1. amorphous SiO2 surface with an OH density of 4.1 nm⁻², reaction O-H* + WF6 → O-WF5* + HF at a full inhibitor layer of acetic acid (bound by AcOH + OH* → C2H3O2* + H2O; 3.4 per nm²), less one molecule per cell,, simulation cell cross-section 1.45 nm²: rev-vdW-DF2//r2SCAN+rVV10 (remark: not checked against measurements; one patch of a glass that a learned potential made; the slab has a lower form) ΔE‡ relative to the separated reactants 0.62 eV, reaction barrier from the adsorbed state 0.87 eV, shift of the transition-state energy by the inhibitor, inhibited less uninhibited surface, each at its best site 0.42 eV, reaction energy to the adsorbed products, relative to the separated reactants -0.38 eV, reaction energy from the separated reactants to the separated products 0.03 eV
2. bare Ru(0001), reaction Hf(NEtMe)4 → Hf(NEtMe)3* + NEtMe* (Hf(NEtMe)4 = tetrakis(ethylmethylamido)hafnium) at a full inhibitor layer of trimethoxy(propyl)silane (bound by Si(nPr)(OMe)3 → SiC6H15O3* + ½ H2; 1.9 per nm²), 1.57 nm² cell: optB88-vdW//r2SCAN+rVV10 (remark: not checked against measurements; the inhibitors move aside, over an unknown barrier) ΔE‡ relative to the separated reactants 1.66 eV, reaction barrier from the adsorbed state 2.82 eV, shift of the transition-state energy by the inhibitor, inhibited less uninhibited surface, each at its best site 3.98 eV, reaction energy to the adsorbed products, relative to the separated reactants -0.14 eV
3. amorphous Si3N4 with 4.3 NH2 and 4.3 NH per nm², reaction [C2F3O2]* + Mo(CO)6 → [C2F3O2]Mo(CO)5* + CO at a full inhibitor layer of CF3COOH (bound by CF3COOH + NH2* → C2O2F3* + NH3; 3.4 per nm²), less one molecule per cell,, 1.16 nm² cell: rev-vdW-DF2//r2SCAN+rVV10 (remark: not checked against measurements; its edge-sharing tetrahedra may be unusually reactive; one patch of a glass that a learned potential made; the slab has a lower form) ΔE‡ relative to the separated reactants 0.98 eV, reaction barrier from the adsorbed state 1.50 eV, reaction energy to the adsorbed products, relative to the separated reactants 0.50 eV, reaction energy from the separated reactants to the separated products 0.70 eV